Calculated properties

PBEsol + Boltzmann transport gives D513 Cu2Al3(11-20) with a flat, clean surface (cell cross-section parallel to the surface: 142 Å²) (remark: the same calculation in r2SCAN missed its lab check on pure metals) a diffuse scattering fraction 1 - p (0 for specular scattering) of 0.276, a ⟨Δρ·d⟩ per surface, average over current directions, thick film of 7.44 μΩ cm nm, a (ρ − ρ_bulk)·d per surface of a thick film, current parallel to [0001] of 10.30 μΩ cm nm, a (ρ − ρ_bulk)·d per surface of a thick film, current parallel to [1-100] of 4.53 μΩ cm nm, a fraction of drift momentum lost in electron scattering, 1 - p, before relaxation (0 if specular) of 0.258 and a resistivity size-effect coefficient per surface, Δρ × t, thick-film limit, diffuse limit (p = 0) of 26.91 μΩ cm nm.

BEEF-vdW on rescaled rev-vdW-DF2 geometries predicts that one Mg atom filling a monovacancy 2.5 Å beneath the Cu(110) surface (remark: the same calculation in rev-vdW-DF2 missed its lab check on pure metals) has a formation energy of substitutional Mg on the Cu site (referenced to the elemental solids) of -0.20 eV and an E_seg (vs. equivalent site 3.7 Å deep, negative when this site is preferred) of -0.08 eV.

r2SCAN+rVV10 gives a surface As atom (bonded to 3 Ga; level with the surface's top heavy atom; one of 6 alike) of bare GaAs (110) substrate a minimum As–Ga bond length of 2.42 Å and a maximum bond distance r_max(As–Ga) of 2.47 Å.

LAK on r2SCAN geometries gives an O atom (bonded to 2 In and 1 Ga; 2.73 Å from the defect) at interstitial H (charge -1; as H on metal; nearest metals In at 1.8 Å, Ga at 2.1 Å, In at 2.3 Å, Ga at 3.3 Å and In at 3.4 Å) in amorphous In-Ga-O with In:Ga = 1:1 (remark: such values missed their lab check; a learned potential made the glass; usually not the lowest form at this charge) a C_Q (e²qQ/h) of ¹⁷O of 5.01 MHz.

HSE06 on r2SCAN+rVV10 geometries gives P42/nmc-phase ZrO2 whose cation sites are 3.12% Cd and whose O sites are 1.56% vacant, the vacancies compensating the dopant (relaxed lattice parameters and positions (zero stress), one Zr31CdO63 SQS, no configurational averaging) (remark: not checked against measurements) a computed energy gap (counting any defect levels) of 5.1 eV.

binary-encounter-Bethe (BEB) theory on Hartree-Fock orbitals with an ωB97M-V threshold gives gaseous SiMe(NHMe) (name: methyl(methylamido)silicon) (remark: not checked against measurements) a maximum total EI cross section of 11.7 Å² and an electron impact energy at maximum σ_ion of 68 eV.

transition-state theory on PBEsol with r2SCAN+rVV10's prefactor predicts that a single Pt adatom on the Rh(100) surface (remark: the same calculation in r2SCAN+rVV10 missed its lab check on barriers) has an adatom hop rate per path along the easy diffusion direction at 25 °C of 4.7e-06 s⁻¹, an adatom hop rate per path along the easy diffusion direction at 100 °C of 0.017 s⁻¹, an adatom hop rate per path along the easy diffusion direction at 250 °C of 180 s⁻¹ and an adatom hop rate per path along the easy diffusion direction at 400 °C of 32000 s⁻¹.

r2SCAN+rVV10 predicts that an inhibitor layer of 3-hexyne (bound by hexyne + H* → C6H11*) on wurtzite-type CoO(0001) surface with a bridging OH coverage of 5.7 nm⁻² (model of the native oxide of Co) (0.7 molecules per nm² in a 1.40 nm² surface cell) (remark: this layer may not form) has a slab E_HOMO (vacuum level = 0) of -4.04 eV and a vacuum-referenced conduction band minimum (CBM) of the slab of -3.07 eV.